First-principles data

r2SCAN run on Pb4SnS5 in I4/m, (100) surface, 4.6 Å film finished: conduction band minimum below the vacuum level = 4.05 eV
mBEEF run on TiPd4 in I4/m (remark: doubtful: it includes the strain energy of another functional's geometry) finished: formation energy = -0.53 eV per atom
MACE-MPA-0 (machine-learned potential) run on Ca4Mg3H14 in P31m, neutral Mg-on-Ca antisite (site 2 of 2), 63-atom cell, from the pure elements finished: formation enthalpy = 1.65 eV
HSE06 run on Ta4Nb5 in I4/mmm, (100) surface, 14.7 Å film finished: electronic density of states near the Fermi level (within about 0.2 eV) = 0.819 states/eV per atom
LDA run on TaMn in Pm-3m finished: electronic density of states near the Fermi level (within about 0.2 eV) = 0.286 states/eV per atom, Fermi-surface average of vF = 6.229 10⁵ m/s
HSE06 run on ordered TiPtGe0.25Si0.75 in I-42m, Sb_Si defect (site 2 of 2), 1 in every 6 substituted finished: calculated largest eigenvalue gap in the neighborhood of the Fermi level = 1.523 eV, calculated highest occupied to lowest unoccupied eigenvalue gap = 0.000 eV
HSE06+D3 run on ScSb5Se3Te6 in Cm finished: calculated bandgap energy = 0.85 eV
r2SCAN run on CaIrFeGe2 in I-4m2 finished: magnetization M = 0.35 Bohr magnetons per atom
PBEsol+SOC run on SrCrF6 in R-3m finished: electronic density of states near the Fermi level (within about 0.2 eV) = 0.843 states/eV per atom, max. atomic spin moment ms = 1.912 Bohr magnetons, maximum on-site orbital magnetic moment (absolute value) = 0.144 Bohr magnetons
optB88-vdW run on Zr3WN6 in Cmc2_1, neutral V_W defect, vs. pure elements, 40 atoms/cell (remark: doubtful: it includes the strain energy of another functional's geometry) finished: formation enthalpy = 4.52 eV
PBEsol run on Hg3Se2Te(010) slab in Cc, d_slab = 13.3 Å finished: surface energy = 0.18 J m⁻²
PET-OMat-S+D3(BJ) (machine-learned potential) run on CrBr2(001) slab in P4_2/mnm, d_slab = 5.6 Å finished: surface energy = 0.55 J m⁻²
HSE06 run on Sc5HfN6(010) slab in C2/m, d_slab = 9.5 Å finished: vacuum work function = 2.11 eV
WC run on Ba2LaRuO6 in R-3, Y substituting for Ba, 1 in 6 (remark: not the ground state; doubtful: it includes the strain energy of another functional's geometry) finished: energy of substitution = -1.13 eV
r2SCAN run on TiMo4 in R-3m finished: electronic density of states near the Fermi level (within about 0.2 eV) = 0.498 states/eV per atom
r2SCAN run on Zn6STe5 in Pm, neutral S_Te defect (site 1 of 5), 24-atom simulation cell finished: mean outward relaxation of the nearest neighbours around the defect = -0.201 Å, greatest distance moved by any host atom = 0.259 Å
HSE12 run on ordered In0.5Al0.5As0.5Sb0.5(100) slab in Pmn2_1, d_slab = 10.8 Å (remark: doubtful: it includes the strain energy of another functional's geometry) finished: surface energy = 0.53 J m⁻²
PBEsol+DMFT run on FeBiO4 in Cmmm, neutral Bi_Fe defect, 24-atom simulation cell finished: maximum dynamically screened moment of a d shell in the paramagnetic state = 4.644 Bohr magnetons, max. instantaneous d moment = 4.681 Bohr magnetons
HSE06 run on Hf5Mn4Ga in P4/mmm (remark: doubtful: it includes the strain energy of another functional's geometry) finished: formation energy = 0.19 eV per atom
r²SCAN+D3(BJ) run on Hf2Zr2NbS10 in P3m1 finished: length of lattice vector a = 3.599 Å, lattice constant c = 29.27 Å
LDA run on La3LuO6 in R-3, neutral La_Lu defect (site 1 of 2), vs. pure elements, 40 atoms/cell (remark: doubtful: it includes the strain energy of another functional's geometry) finished: formation enthalpy = 0.13 eV
rMS-RPBEl run on Pt5Ni in Cmmm finished: magnetization M = 0.30 Bohr magnetons per atom
r2SCAN run on Ga6PSb5 in P3m1, neutral V_Ga defect (site 6 of 6), vs. pure elements, 36 atoms/cell (remark: doubtful) finished: formation enthalpy = 2.15 eV
HSE12s run on TaCo3(100) slab in I4/mmm, d_slab = 7.2 Å finished: calculated bandgap energy = 0.00 eV